Simulation summary

- V$_{2}$MnRu$_{3}$ in P4/mmm, tetragonal, (101)-oriented surface, 8.5 Å thin film: r²SCAN (remark: not the ground state) density of states within about 0.2 eV of the Fermi level 0.679 states/eV per atom, spin polarisation near the Fermi level 44.90 %, largest spin moment on one atom 4.159 μB
- Al$_{2}$SSe$_{2}$ in Imm2, orthorhombic, (110)-oriented surface, 10.8 Å thin film: HSE calculated smallest direct gap 3.327 eV
- Au$_{5}$Zn$_{4}$Ge in P4/mmm, tetragonal: GGA-PBEsol lattice constant a 3.204 Å, lattice constant c 15.41 Å, density 13.85 g/cm³, mean distance to the nearest neighbour 2.727 Å, shortest distance between two atoms 2.712 Å
- HfRu$_{6}$Zn in P$\bar{6}$m2, hexagonal: GGA-PBEsol formation energy 0.05 eV/atom
- Tl$_{2}$ReCl$_{2}$Br$_{4}$ in C2/m, monoclinic, (110)-oriented surface, 17.2 Å thin film: GGA-PBEsol (remark: not the ground state) surface energy 0.05 J/m2
- disodium hexafluorozirconate (Na$_{2}$ZrF$_{6}$) in P$\bar{3}$1m, trigonal, neutral interstitial Ar atom (Ar$_\text{i}$), 27-atom simulation cell, with respect to the elemental phases: HSE (remark: doubtful: it includes the strain energy of another functional's geometry) formation energy 2.14 eV
- Mn2FeGa in F-43m, (110) surface, 8.0 Å film: r²SCAN (remark: doubtful) work function 4.61 eV
- CaGa2SiN4 in I-42m, neutral Si vacancy, 32-atom cell: MGGAC net spin moment of the cell 4.004 μB, largest spin moment on one atom 0.620 μB
- magnesium hafnate (MgHfO$_{3}$) in R$\bar{3}$, rhombohedral, (10$\bar{1}$1)-oriented surface, 4.4 Å thin film: DFT-LDA electron affinity 1.91 eV
- HfTiGe2O8 in P2, neutral H interstitial, 24-atom cell, from the pure elements: r²SCAN formation energy 1.15 eV
- Ti$_{2}$V$_{3}$W in R$\bar{3}$m, rhombohedral: vdW-DF2 density of states within about 0.4 eV of the Fermi level 1.676 states/eV per atom
- Y3NiAl3Ge2 in P-62m, (10-10) surface, 6.0 Å film: HSE calculated band gap 0.00 eV
- antiperovskite Ca$_{3}$SnO, As dopant on a Sn site (As$_\text{Sn}$), substituted fraction x = 1/8: r²SCAN (remark: doubtful) net spin moment of the cell 0.254 μB, largest spin moment on one atom 0.006 μB
- Y$_{2}$InN in R$\bar{3}$m, rhombohedral, C dopant on a N site (C$_\text{N}$), substituted fraction x = 1/7: r²SCAN density of states within about 0.4 eV of the Fermi level 0.484 states/eV per atom
- D022 vanadium trialuminide in I4/mmm, tetragonal, Ca dopant on a vanadium site (Ca$_\text{V}$), substituted fraction x = 1/9: HISS density of states within about 0.4 eV of the Fermi level 0.161 states/eV per atom
- FeCuTi$_{4}$Si$_{4}$ in Cm, monoclinic: AM05 calculated band gap 0.00 eV
- BaSrAg$_{2}$Zn$_{2}$ in P$\bar{3}$m1, trigonal, neutral vacant Zn site (Va$_\text{Zn}$), 24-atom simulation cell, with respect to the elemental phases: PET-OMAD-S (machine-learned potential) formation energy 0.63 eV
- In7Sn2 in P-31m, Pb substituting for Sn, 1 in 6: r²SCAN lattice constant a 5.751 Å, lattice constant c 8.418 Å, mean distance from the doped site to its 12 nearest neighbours 3.387 Å, change in volume per atom 0.624 %
- Ag3Br2Cl2 in P-1, (110) surface, 9.2 Å film: r2SCAN+SOC density of states within about 0.2 eV of the Fermi level 0.365 states/eV per atom
- Sc$_{5}$CN$_{4}$ in I4/m, tetragonal, neutral vacant Sc site (Va$_\text{Sc}$) (next to 2 C and 4 N), 30-atom simulation cell, with respect to the elemental phases: TM (remark: doubtful: it includes the strain energy of another functional's geometry) formation energy 8.85 eV
- CaB$_{2}$C$_{2}$ in I4/mcm, tetragonal, Y dopant on a Ca site (Y$_\text{Ca}$), substituted fraction x = 1/8: r²SCAN calculated widest gap near the Fermi level 0.584 eV, calculated gap between filled and empty levels 0.000 eV
- SrBiCuS$_{3}$ in Cmcm, orthorhombic: GGA-PBEsol formation energy -0.95 eV/atom
- InBiO$_{4}$ in P2/c, monoclinic, N dopant on an O site (N$_\text{O}$) (next to 2 Bi and 1 In), substituted fraction x = 1/16: AM05 calculated gap between filled and empty levels 0.000 eV
- Mg$_{14}$MnGa in P$\bar{6}$m2, hexagonal, neutral interstitial N atom (N$_\text{i}$), 48-site supercell: TASK density of states within about 0.4 eV of the Fermi level 0.321 states/eV per atom, spin polarisation near the Fermi level -12.11 %, largest spin moment on one atom 4.382 μB
- CsCdAs in P4/nmm, tetragonal: GGA-PBEsol elastic constant C44 9.97 GPa, Poisson's ratio (Hill average) 0.230, longitudinal speed of sound in a polycrystal 2.642 km/s, transverse speed of sound in a polycrystal 1.564 km/s, elastic Debye temperature 164.8 K
- ordered Hf$_{1.5}$Zr$_{0.5}$Rh in P4mm, tetragonal, Ta dopant on a Hf site (Ta$_\text{Hf}$) (next to 5 Hf, 4 Rh and 4 Zr), substituted fraction x = 1/12: GAM (remark: doubtful: it includes the strain energy of another functional's geometry) substitution energy 0.42 eV
- CuPdBiSe3 in P212121, (010) surface, 7.9 Å film: HSE ionization energy 5.67 eV
- Mn$_{2}$HfSnO$_{6}$ in R3, rhombohedral, Ga dopant on a Mn site (Ga$_\text{Mn}$) (6-fold site), substituted fraction x = 1/8: GGA-PBEsol (remark: doubtful: the moment doesn't fit the electron count, so bands are partly filled on this k-mesh) net spin moment of the cell 4.677 μB, largest spin moment on one atom 4.099 μB
- Hf$_{2}$Pt$_{2}$S$_{3}$Se$_{5}$, neutral S antisite on the Pt site (S$_\text{Pt}$) in a sheet, 36-atom simulation cell, with respect to the elemental phases: GGA-PBEsol formation energy 2.16 eV
- TlInSe in C2/m, monoclinic, (100)-oriented surface, 5.4 Å thin film: GGA-PBEsol electron affinity 3.62 eV
- sulphotsumoite (Bi$_{3}$Te$_{2}$S), Cl dopant on a Te site (Cl$_\text{Te}$) (6-fold site), substituted fraction x = 1/12: GAM calculated gap between filled and empty levels 0.000 eV
- Ca$_{6}$S$_{2}$OCl$_{6}$ in P$\bar{3}$1m, trigonal: MACE-MPA-0+D3(BJ) (machine-learned potential) shear modulus (Hill average) 15.86 GPa, Young's modulus (Hill average) 40.10 GPa, highest zone-centre vibration of the computed cell 314.9 cm⁻¹, energy of mixing from Ca2SCl2 and Ca2OCl2 in the P-3m1 structure 23.00 meV/atom, Poisson's ratio (Hill average) 0.264